First-principles data

| formula | symmetry | case | theory | remark | result |
|---|---|---|---|---|---|
| hexagonal OV | P6̄2m | lattice parameters set to TiO values | DFT (r2SCAN) | doubtful | density of states within about 0.2 eV of the Fermi level 1.030 states/eV per atom; spin polarisation near the Fermi level 40.65 %; largest spin moment on one atom 1.611 μB |
| orthorhombic AgIn₅ | Cmmm | biaxially strained by -1.6% in the (100) plane | DFT (r2SCAN) | - | density of states within about 0.2 eV of the Fermi level 0.411 states/eV per atom; energy relative to the unstrained cell 2.340 meV/atom; mean in-plane stress, positive in tension -0.854 GPa |
| HfZr3Si2Ge2 | Pm | - | DFT (PBEsol) | - | density of states within about 0.2 eV of the Fermi level 0.253 states/eV per atom |
| FePd6Sb | P4/mmm | +3% biaxial strain in the (001) plane, other dimensions held | DFT (LDA) | - | density of states within about 0.2 eV of the Fermi level 0.840 states/eV per atom; spin polarisation near the Fermi level -43.66 %; largest spin moment on one atom 3.276 μB; energy relative to the unstrained cell 32.39 meV/atom; mean in-plane stress, positive in tension 11.07 GPa |
| UPdGa | P-62m | - | optB88-vdW+SOC | - | density of states within about 0.2 eV of the Fermi level 1.646 states/eV per atom; largest spin moment on one atom 1.726 μB; largest orbital moment on one atom, in size 1.918 μB |
| tetragonal AgCu₃ | I4/mmm | lattice parameters set to Cu₃In values | DFT (r2SCAN) | - | density of states within about 0.2 eV of the Fermi level 0.310 states/eV per atom |
| ζ′-Au₅Sn | - | biaxially strained by +3% in the (0001) plane | hybrid DFT (HSE06) | doubtful: the k-mesh, or the interpolation on it, may be too coarse | density of states within about 0.2 eV of the Fermi level 0.271 states/eV per atom; energy relative to the unstrained cell 10.74 meV/atom |
| monoclinic PtSe₆TaTi | Cm | under an applied pressure of 2 GPa | TM | - | density of states within about 0.2 eV of the Fermi level 0.521 states/eV per atom |
| tetragonal CuInSb | I4mm | lattice parameters set to AgInSb values | LDA+SOC | - | density of states within about 0.2 eV of the Fermi level 0.459 states/eV per atom |
| hexagonal CuSr | P6₃/mmc | - | DFT (LDA) | - | density of states within about 0.2 eV of the Fermi level 0.556 states/eV per atom |
| trigonal C₃SiTaV | P3m1 | uniaxial strain ε = +1% along [11̄00] | hybrid DFT (HSE06) | - | density of states within about 0.2 eV of the Fermi level 0.312 states/eV per atom |
| tetragonal Al₃La₂Ni₄Si | P4̄m2 | - | rVV10 | - | density of states within about 0.2 eV of the Fermi level 0.747 states/eV per atom |
| NaCl-type ScSe | - | biaxially strained by -3% in the (111) plane | WC | - | density of states within about 0.2 eV of the Fermi level 0.563 states/eV per atom; mean Fermi velocity 6.587 10⁵ m/s; energy relative to the unstrained cell 12.04 meV/atom; mean in-plane stress, positive in tension -3.205 GPa |
| VSn2S4Se2 | C2/m | - | rVV10 | - | density of states within about 0.2 eV of the Fermi level 0.568 states/eV per atom; spin polarisation near the Fermi level 58.31 %; largest spin moment on one atom 1.109 μB |
| Sb3Se4 | R-3m | - | r²SCAN+D4 | - | density of states within about 0.2 eV of the Fermi level 0.406 states/eV per atom |
| cubic BMg₂Pd₆ | Fm3̄m | uniaxial strain ε = +3% along [110] | DFT (r2SCAN) | - | density of states within about 0.2 eV of the Fermi level 0.287 states/eV per atom; energy relative to the unstrained cell 5.678 meV/atom; uniaxial stress, positive in tension 3.981 GPa |
| Pb3GeO | Pm-3m | on the lattice of Pb3SiO | PBEsol+SOC | - | density of states within about 0.2 eV of the Fermi level 0.260 states/eV per atom |
| cubic Co₇Sn | Fm3̄m | lattice parameters set to Pd₇Sn values | OFR2 | - | density of states within about 0.2 eV of the Fermi level 1.010 states/eV per atom; spin polarisation near the Fermi level -59.76 %; largest spin moment on one atom 1.908 μB |
| orthorhombic La₄PdPtZn₂ | Pmm2 | lattice parameters set to La₄PtNi₂Pd values | HSE12s | - | density of states within about 0.2 eV of the Fermi level 0.884 states/eV per atom |
| orthorhombic Au₂Ca₂Mg | Immm | - | hybrid DFT (HSE06) | - | density of states within about 0.2 eV of the Fermi level 0.413 states/eV per atom; shear modulus (Hill average) 15.47 GPa; Young's modulus (Hill average) 41.99 GPa; Poisson's ratio (Hill average) 0.357; longitudinal speed of sound in a polycrystal 3.239 km/s; transverse speed of sound in a polycrystal 1.528 km/s |
| BaPdCuGa | R3m | - | DFT (r2SCAN) | - | density of states within about 0.2 eV of the Fermi level 0.609 states/eV per atom; shear modulus (Hill average) 20.43 GPa; Young's modulus (Hill average) 54.76 GPa; elastic constant C11 112.8 GPa; elastic constant C12 52.01 GPa; elastic constant C13 27.19 GPa |
| orthorhombic Co₅Fe₃ | Cmmm | - | hybrid DFT (HSE06) | - | density of states within about 0.2 eV of the Fermi level 0.197 states/eV per atom; spin polarisation near the Fermi level 21.68 %; largest spin moment on one atom 3.271 μB |
| Ag3In4 | C2/m | - | DFT (PBEsol) | - | density of states within about 0.2 eV of the Fermi level 0.415 states/eV per atom |
| orthorhombic Cu₃Hf₂Pt₃ | Pmmm | under an applied pressure of 6 GPa | DFT (PBEsol) | - | density of states within about 0.2 eV of the Fermi level 0.698 states/eV per atom |